Calculated properties

Formula & Space group & Functional & Result \\
\hline
Pd$_2$SrSiAs & I4mm & optPBE-vdW & electronic density of states near the Fermi level (within about 0.4 eV) 0.500 states/eV per atom \\
SnGa$_2$Y$_3$Ge & Cm & HSE06 & electronic density of states near the Fermi level (within about 0.4 eV) 0.444 states/eV per atom; Voigt–Reuss–Hill shear modulus 45.17 GPa; VRH Young's modulus 112.8 GPa; ΔH$_{mix}$ relative to Y$_3$Ga$_2$Ge$_2$ (C2/m) and Y$_3$Ga$_2$Sn$_2$ (C2/m) 6.038 meV atom⁻¹; VRH Poisson's ratio 0.248; longitudinal wave speed c$_L$ in a polycrystal 4.720 km/s \\